Simulation summary

## polar orthorhombic HfO2 (Pca2_1, No. 29), W dopant on a Hf site (WHf), charge +1, spin 1/2, about C1 symmetry, nucleus: W with 7 O at 1.93 to 2.20 Å, part of the defect and with the most spin
hybrid DFT (HSE06) results
remark: transition-metal guests' couplings missed their lab check; much of the isotropic part may be the PAW potential's error; the PAW potential made test molecules' isotropic parts too large; the electron may be partly the host's own; the orbital term is left out, and may be large; the isotropic part lacks core polarization; in a test radical the isotropic part was over 25% off the all-electron value
principal ¹⁸³W hyperfine value (smallest in size): -114 MHz
principal ¹⁸³W hyperfine value (middle in size): -172 MHz
principal ¹⁸³W hyperfine value (largest in size): -245 MHz